First-principles data

[r2SCAN+rVV10] (0001) face of ruthenium with 25% of its hcp hollows filled by oxygen in a 2×2 superstructure, surface O atom (bonded to 3 Ru, and to Hf of the adsorbate; 0.1 Å above the adsorbate-free surface's top heavy atom) beside intact adsorbed HfCp(NMe2)3, at a coverage of 0.99/nm²: shortest bond length O-Ru = 2.04 Å, longest bond length O-Ru = 2.11 Å, bond length O-Hf (to the adsorbate) = 2.16 Å